Calculated properties

LDA run on Mo2SSe3, 2D form (remark: doubtful) finished: electron affinity (EA) = 3.91 eV
optB86b-vdW run on rhombohedral LaFeO3 (space group R-3c), spins ferromagnetic finished: magnetic moment = 0.57 Bohr magnetons per atom [lab value: LaFeO3 (orthorhombic perovskite, Pnma): saturation moment per atom = 0.0088 μB (single crystal, in a saturating field, weak ferromagnetic moment of canted antiferromagnet)]
PBEsol run on CaSrPt2O6 (space group P-6m2) finished: volume per atom = 13.5 A^3/atom
PBEsol run on MnPbSTe (space group R3m) (remark: not the ground state) finished: E_form = -0.26 eV atom⁻¹
PET-OMat-S (machine-learned potential) run on GeSi3O8 (space group P3), +2% (10-10) biaxial strain finished: volume per atom = 17.2 A^3/atom
PBEsol run on Cd3HgTe4 (space group P3m1), +1% (0001) biaxial strain (remark: doubtful: the gap is so narrow that the bands may be crossed or inverted) finished: calculated energy gap = 0.09 eV [lab value: Cd0.75Hg0.25Te (alloy, F-43m): optical gap = 1.03 eV (film, electrodeposited, annealed at 300 C, optical absorption)]
PBEsol run on LiBiO3 (space group R3c), at the lattice parameters of LiNbO3 (remark: doubtful) finished: static k value = 15.2
PBEsol+D3 run on BaSrIn2O5 (space group Cc) (remark: doubtful) finished: orientationally averaged effective hole mass (harmonic average) = 0.793 m_e
PBE run on Sr2TiTaO6 (space group P4/mmm), under uniaxial strain of -3% in the [100] direction finished: average DOS within approximately ±0.2 eV of the Fermi level = 0.215 states/eV per atom, strain energy = 12.88 meV/atom, uniaxial stress (+ tensile, − compressive) = -10.97 GPa
MACE-MPA-0 (machine-learned potential) run on Ga2AlPAs2 (space group C2), +1.5% (001) biaxial strain finished: volume per atom = 22.9 A^3/atom
HSE06 run on Ga4TeSe3 (space group P-3m1), P-3m1 order with 17% unlike pairs finished: calculated energy gap = 1.36 eV
PBEsol run on SnS2, sheet, +0.8% uniaxial strain along a shortest lattice vector finished: electron affinity (EA) = 5.27 eV